Computed values

| compound | case | method | remark | most negative segregation energy among the sites, from the most stable site in bulk Ir (negative = attractive) [eV] |
|---|---|---|---|---|
| F at the Σ3 (111)[1-10] symmetric tilt grain boundary (coherent twin) in fcc Ir | 1.3 solute atoms per nm² | RPBE | the same calculation in r2SCAN missed its lab check | -0.27 |